Computed values

crystal & system & functional & remark & result \\
\hline
unsupported 8-cation-layer Hf$_{0.5}$Zr$_{0.5}$O$_{2}$ (110) slab cleaved from the monoclinic P21/c phase & layered order with Hf and Zr each on every other plane, no surface passivation & r2SCAN+rVV10 & not checked against measurements & mean bond length of O bound to 2 cations (at the face with the lower vacuum level) 1.99 Å; mean Bader charge of O bound to 2 cations (at the face with the lower vacuum level) -1.24 e; mean bond length of O bound to 3 cations (at the face with the lower vacuum level) 2.11 Å; mean Bader charge of O bound to 3 cations (at the face with the lower vacuum level) -1.31 e \\
polar o-phase (Pca21) HfO$_{2}$ (011) film with 10 layers of metal ions and vacuum on both sides & c as the polar axis, unpassivated & r2SCAN+rVV10 & not checked against measurements; it may have no barrier to the lower form; only metastable & mean bond length of O bound to 2 cations (at the polarization's positive face) 2.00 Å; mean Bader charge of O bound to 2 cations (at the polarization's positive face) -1.29 e; mean bond length of O bound to 3 cations (at the polarization's positive face) 2.13 Å; mean Bader charge of O bound to 3 cations (at the polarization's positive face) -1.32 e \\
polar o-phase (Pca21) ZrO$_{2}$ (011) film with 8 layers of metal ions and vacuum on both sides & c as the polar axis, uptake of 2 H$_{2}$O per surface in a 38 Å² cell & r2SCAN+rVV10 & not checked against measurements; it may have no barrier to the lower form; only metastable & mean bond length of O bound to 2 cations (at the polarization's negative face) 2.05 Å; mean Bader charge of O bound to 2 cations (at the polarization's negative face) -1.29 e; mean bond length of O bound to 3 cations (at the polarization's negative face) 2.10 Å; mean Bader charge of O bound to 3 cations (at the polarization's negative face) -1.29 e; mean bond length of OH bound to 1 cation (at the polarization's negative face) 2.06 Å; mean Bader charge of OH bound to 1 cation (at the polarization's negative face) -0.68 e \\